Computed values

YAu<sub>5</sub> [P-62m, #189]; r²SCAN; Y 4d partial density of states at the Fermi level per eV per Y atom: 1.16; Au 5d partial density of states at the Fermi level per eV per Au atom: 0.083
Sc5SeS4 [R-3m]; r²SCAN; Sc 3d partial density of states at the Fermi level per eV per Sc atom: 1.01; Se 4p partial density of states at the Fermi level per eV per Se atom: 0.077; S 3p partial density of states at the Fermi level per eV per S atom: 0.071
Sc<sub>2</sub>NiPt [Amm2, #38]; r²SCAN; Sc 3d partial density of states at the Fermi level per eV per Sc atom: 0.83; Ni 3d partial density of states at the Fermi level per eV per Ni atom: 0.33; Pt 5d partial density of states at the Fermi level per eV per Pt atom: 0.14
Sr2CaPd4Sn3 [P-4m2]; r²SCAN; Sr 4d partial density of states at the Fermi level per eV per Sr atom: 0.55; Ca 3d partial density of states at the Fermi level per eV per Ca atom: 0.38; Pd 4d partial density of states at the Fermi level per eV per Pd atom: 0.28; Sn 5s partial density of states at the Fermi level per eV per Sn atom: 0.043; Sn 5p partial density of states at the Fermi level per eV per Sn atom: 0.77
RhPtAl [I4mm, #107]; r²SCAN; Rh 4d partial density of states at the Fermi level per eV per Rh atom: 0.67; Pt 5d partial density of states at the Fermi level per eV per Pt atom: 0.35; Al 3p partial density of states at the Fermi level per eV per Al atom: 0.14
Ba<sub>2</sub>RhPd<sub>3</sub>Bi<sub>4</sub> [P-4m2, #115]; r²SCAN+rVV10; Ba 5d partial density of states at the Fermi level per eV per Ba atom: 0.53; Rh 4d partial density of states at the Fermi level per eV per Rh atom: 1.10; Pd 4d partial density of states at the Fermi level per eV per Pd atom: 0.31; Bi 6s partial density of states at the Fermi level per eV per Bi atom: 0.044; Bi 6p partial density of states at the Fermi level per eV per Bi atom: 0.56
Sc<sub>8</sub>Ge<sub>3</sub>SbTe<sub>4</sub> [R-3m, #166]; r²SCAN; Sc 3d partial density of states at the Fermi level per eV per Sc atom: 0.33; Ge 4s partial density of states at the Fermi level per eV per Ge atom: 0.001; Ge 4p partial density of states at the Fermi level per eV per Ge atom: 0.060; Sb 5s partial density of states at the Fermi level per eV per Sb atom: 0.001; Sb 5p partial density of states at the Fermi level per eV per Sb atom: 0.048; Te 5s partial density of states at the Fermi level per eV per Te atom: 0.001
MgPdGa<sub>3</sub> [P2<sub>1</sub>/c, #14]; r²SCAN; Pd 4d partial density of states at the Fermi level per eV per Pd atom: 0.17; Ga 4s partial density of states at the Fermi level per eV per Ga atom: 0.10; Ga 4p partial density of states at the Fermi level per eV per Ga atom: 0.28
CoIrP [F-43m, #216]; r²SCAN; Co 3d partial density of states at the Fermi level per eV per Co atom: 0.53; Ir 5d partial density of states at the Fermi level per eV per Ir atom: 0.27; P 3p partial density of states at the Fermi level per eV per P atom: 0.11
Sc<sub>2</sub>MgPd<sub>9</sub> [P4/mmm, #123]; r²SCAN; Sc 3d partial density of states at the Fermi level per eV per Sc atom: 0.43; Pd 4d partial density of states at the Fermi level per eV per Pd atom: 0.71
Sc<sub>3</sub>RhAl<sub>3</sub>Ge<sub>2</sub> [P-62m, #189]; r²SCAN; Sc 3d partial density of states at the Fermi level per eV per Sc atom: 0.54; Rh 4d partial density of states at the Fermi level per eV per Rh atom: 0.26; Al 3p partial density of states at the Fermi level per eV per Al atom: 0.15; Ge 4s partial density of states at the Fermi level per eV per Ge atom: 0.011; Ge 4p partial density of states at the Fermi level per eV per Ge atom: 0.063
Sr<sub>4</sub>Pd<sub>4</sub>Al [P4<sub>2</sub>/n, #86]; r²SCAN; Sr 4d partial density of states at the Fermi level per eV per Sr atom: 0.48; Pd 4d partial density of states at the Fermi level per eV per Pd atom: 0.14; Al 3p partial density of states at the Fermi level per eV per Al atom: 0.73
Ti<sub>5</sub>NbZn<sub>2</sub> [I4/mmm, #139]; r²SCAN; Ti 3d partial density of states at the Fermi level per eV per Ti atom: 1.22; Nb 4d partial density of states at the Fermi level per eV per Nb atom: 0.86; Zn 3d partial density of states at the Fermi level per eV per Zn atom: 0.024
LaMgRuIn<sub>3</sub> [Pmma, #51]; r²SCAN; La 5d partial density of states at the Fermi level per eV per La atom: 0.62; La 4f partial density of states at the Fermi level per eV per La atom: 0.088; Ru 4d partial density of states at the Fermi level per eV per Ru atom: 0.67; In 5s partial density of states at the Fermi level per eV per In atom: 0.038; In 5p partial density of states at the Fermi level per eV per In atom: 0.41
MnCo<sub>4</sub>Sn<sub>6</sub> [Cm, #8]; r²SCAN; Mn 3d partial density of states at the Fermi level per eV per Mn atom: 0.25; Co 3d partial density of states at the Fermi level per eV per Co atom: 0.77; Sn 5s partial density of states at the Fermi level per eV per Sn atom: 0.029; Sn 5p partial density of states at the Fermi level per eV per Sn atom: 0.18
MgZrRh [P4/nmm, #129]; r²SCAN; Zr 4d partial density of states at the Fermi level per eV per Zr atom: 0.74; Rh 4d partial density of states at the Fermi level per eV per Rh atom: 0.29
SrAgAl2 [R3m]; r²SCAN; Sr 4d partial density of states at the Fermi level per eV per Sr atom: 0.51; Ag 4d partial density of states at the Fermi level per eV per Ag atom: 0.044; Al 3p partial density of states at the Fermi level per eV per Al atom: 0.39
RhPd<sub>2</sub>Ag [R-3m, #166]; r²SCAN; Rh 4d partial density of states at the Fermi level per eV per Rh atom: 1.68; Pd 4d partial density of states at the Fermi level per eV per Pd atom: 0.89; Ag 4d partial density of states at the Fermi level per eV per Ag atom: 0.081
Mg<sub>2</sub>PtIrO<sub>8</sub> [Cmmm, #65]; r²SCAN; Pt 5d partial density of states at the Fermi level per eV per Pt atom: 0.84; Ir 5d partial density of states at the Fermi level per eV per Ir atom: 0.68; O 2p partial density of states at the Fermi level per eV per O atom: 0.33
La<sub>3</sub>CoTe [Pnma, #62]; r²SCAN+rVV10; La 5d partial density of states at the Fermi level per eV per La atom: 0.46; La 4f partial density of states at the Fermi level per eV per La atom: 0.048; Co 3d partial density of states at the Fermi level per eV per Co atom: 0.15; Te 5s partial density of states at the Fermi level per eV per Te atom: 0.007; Te 5p partial density of states at the Fermi level per eV per Te atom: 0.060
Y5Ru4Ag [P4/mmm]; r²SCAN; Y 4d partial density of states at the Fermi level per eV per Y atom: 0.37; Ru 4d partial density of states at the Fermi level per eV per Ru atom: 0.42; Ag 4d partial density of states at the Fermi level per eV per Ag atom: 0.038
CoNiAs<sub>2</sub> [P-3m1, #164]; r²SCAN; Co 3d partial density of states at the Fermi level per eV per Co atom: 0.88; Ni 3d partial density of states at the Fermi level per eV per Ni atom: 0.57; As 4s partial density of states at the Fermi level per eV per As atom: 0.049; As 4p partial density of states at the Fermi level per eV per As atom: 0.34
YAu<sub>3</sub>Al<sub>7</sub> [R-3c, #167]; r²SCAN; Y 4d partial density of states at the Fermi level per eV per Y atom: 0.28; Au 5d partial density of states at the Fermi level per eV per Au atom: 0.035; Al 3p partial density of states at the Fermi level per eV per Al atom: 0.16
BaMgPdGe2 [I-4m2]; r²SCAN; Ba 5d partial density of states at the Fermi level per eV per Ba atom: 0.36; Pd 4d partial density of states at the Fermi level per eV per Pd atom: 0.29; Ge 4s partial density of states at the Fermi level per eV per Ge atom: 0.038; Ge 4p partial density of states at the Fermi level per eV per Ge atom: 0.50